First-principles data

At the r2SCAN+rVV10 with HSE06 band edges level, N on Se's site in Sb2TeSe2 (R3m) (site 3a at 0 0 0.83) shows a trap level Et − Ev (0/-) of 0.00 eV and a trap depth Ec − Et (0/-) of 0.64 eV.